First-principles data

## monoclinic HfO2 (#14), pair made of lanthanum incorporated on the hafnium sublattice and zirconium incorporated on the hafnium sublattice, charge +1, spin 1, about C1 symmetry, nucleus: Zr with 7 O at 2.05 to 2.20 Å, part of the defect, 2.05 Å from the atom with the most spin
DFT-HSE06 results
⁹¹Zr quadrupole coupling constant CQ: 11.1 MHz
η: 0.76
Voronoi atomic spin population ρ: -0.028 electrons
spin-up minus spin-down s occupation in the atom's PAW sphere: -0.004 electrons
l = 1 component of the spin population in the atom's PAW sphere: -0.001 electrons
integrated d spin density inside the atomic PAW sphere: -0.022 electrons

## C on N's site with added H near the interface of pseudomorphic Al0.25Ga0.75N on GaN(0001), depth 4.2 Å in the GaN, Ga-polar (0001) face against Al0.25Ga0.75N, interface 1
DFT-HSE06 results
remark: one site in one model; one charge is only metastable; the passivant doesn't stay bonded at the defect; this method missed its lab check
(+1/0) charge transition level above the VBM of GaN: -0.38 eV

## bare Ir(111), band of the antisymmetric C-H stretch of CH3 bonded to Ir (2 modes per cell) at the reacting site before the step Me* + H* → CH4 (earlier: CH4 dissociates at a bond to H), 1.0 nm² cell
rev-vdW-DF2 results
mean bond length ⟨r⟩ of the stretching bonds: 1.100 angstrom

## amorphous Ga-Zn mixed oxide with a molar Ga-to-Zn ratio of 1:2, 10 O atoms (those within 4 Å of the defect) at interstitial H (charge -1; as H on metal; nearest metals Zn at 1.6 Å, Zn at 2.0 Å, Zn at 2.7 Å, Zn at 2.9 Å and Zn at 3.0 Å)
DFT-r2SCAN results
remark: not checked against measurements; a learned potential made the glass; usually not the lowest form at this charge; includes a lasting rearrangement of the glass; without the cell's charged background, about 0.2 eV higher per unit of positive charge
mean O 1s ΔBE (initial state, same atoms, defective minus defect-free): 0.15 eV

## the reaction Rh(MeCp)(chd)* → Rh(cyclo[CH2CHCHCHCHCH])(MeCp)* + H* on Rh(111) precovered with 7.6 O per nm², 1.57 nm² cell, chd: 1,3-cyclohexadiene
harmonic transition-state theory on RPBE//rev-vdW-DF2 results
remark: includes a transfer of charge that depends on the cell, and is probably overstated; the layer has a lower arrangement that the search missed; the layer rearranges into a higher form than its reference, and a lower one may exist; the search may have missed a lower arrangement of the layer; may be too fast, as any rise to the separated fragments isn't counted
log10 of the forward rate constant in s⁻¹ at 200 °C: 4.4
log10 of the forward rate constant in s⁻¹ at 300 °C: 5.8
log10 of the forward rate constant in s⁻¹ at 400 °C: 6.8

## O monovacancy near the interface of Al2O3-capped, As-terminated GaAs(001), d = 4.0 Å from interface 1 (upper As-terminated GaAs(001)/a-Al2O3 interface) into amorphous Al2O3, coordinated by 3 Al
DFT-r2SCAN results
remark: one site in one model; one charge is only metastable; not converged with the cell's size; the same calculation in HSE06 missed its lab check
(+1/0) charge transition level above the VBM of GaAs: -0.45 eV

## Si dangling bond (backed by two C and one O) with added H near the interface of SiO2 on 3C-SiC(001), 0.7 Å into the 3C-SiC from interface 1
DFT-HSE06 results
remark: one site in one model; shallow levels aren't counted; a lower structure may be missing
stable charge across the gap of 3C-SiC: 0.00 e

## Si-H bond scission in Si(SiH3)2(OH)-H by HF plus H3O⁺ in aqueous solution (model of silicon), 3 more waters included explicitly, 1 mol dm⁻³ etchant with its components already associated, proceeds associatively
r2SCAN-D4/SMD//B3LYP-D4 results
remark: this method missed its lab check
Gibbs energy of activation at 25 °C taken as the largest increase from the reactants or any preceding minimum: 54.2 kJ mol⁻¹
log10 of the pseudo-first-order Eyring rate constant per bond in s⁻¹ at 25 °C and 1 mol/L preassociated etchant: 3.3

## monoclinic ZnGaInO4 (#10), pair made of tungsten incorporated on the indium sublattice and fluorine in an interstitial position, Ga and Zn ordered in rows, charge +1, spin 1/2, on the In site with 6 O at a mean 2.19 Å, about Cs symmetry, nucleus: O with 1 W at 2.02 Å, 1 Zn at 2.08 Å and 2 In at 2.23 to 2.24 Å, 2.02 Å from the atom with the most spin, mean of 2 alike
DFT-HSE06 results
remark: sensitive to the k-mesh
isotropic ¹⁷O hyperfine constant A_iso: -4.84 MHz
electron–nuclear dipolar coupling constant T for ¹⁷O (A∥ = A_iso + 2T): -5.36 MHz
CQ(¹⁷O): 1.58 MHz
η: 0.32
Voronoi atomic spin population ρ: 0.048 electrons
l = 1 component of the spin population in the atom's PAW sphere: 0.013 electrons

## Zn2SnO4 (P4122) with Si on 6.25% of the Zn sites (1.5×10²¹ cm⁻³), periodic array of neutral dopants, site beside 4 O, at the undoped r2SCAN lattice, site symmetry 2, no spin-orbit coupling
DFT-r2SCAN results
remark: not checked against measurements; another form is close in energy, and other methods may prefer it
Fermi-surface band velocity as a fraction of the undoped band's, corrected for folding by the dopant superlattice: 0.96
band-unfolding weight on the Fermi surface: 93 %
relative Si weight in the band's Fermi-surface states: 1.1 %
pre-doping band weight on the replaced atom at EF: 1.7 %

## Cl_O defect in a-In-Ga-Zn-O with a cation ratio of In:Ga:Zn = 1:4:1, site: O, original first shell: 3 Ga at 1.85/1.90/2.13 Å + 1 Zn at 2.20 Å
HISS results
remark: a learned potential made the glass; not checked against measurements; one site in one model
reaction energy Er for occupying the vacant O site from ½Cl2 (charge state going from 0 to +1, electron chemical potential at the CBM, negative if downhill): -0.84 eV
reaction energy Er for occupying the vacant O site from ½Cl2 (charge state going from +2 to +1, electron chemical potential at the CBM, negative if downhill): -1.73 eV

## rutile GeO2 (P42/mnm), Zn on Ge's site, net spin 2 μB at charge 0 and 1 μB at charge -1, in a metastable form at charge 0
HSE06 + one-dimensional multiphonon theory results
remark: a real capture probably passes through an excited state; from an extrapolated curve; near or past the s-wave limit, so it only shows fast capture; such values missed their lab check badly, and real capture can be far faster
direct nonradiative multiphonon hole capture cross section at T = 300 K, initial charge state -1: 7.2e-14 cm²
direct nonradiative multiphonon hole capture cross section at T = 150 K, initial charge state -1: 7e-14 cm²
direct nonradiative multiphonon hole capture cross section at T = 450 K, initial charge state -1: 7.9e-14 cm²
direct multiphonon rate coefficient for hole capture at T = 300 K into the defect with initial charge q = -1: 7.5e-07 cm³/s
local Arrhenius activation energy of the cross-section for capturing a hole at charge -1, near 300 K: 0.01 eV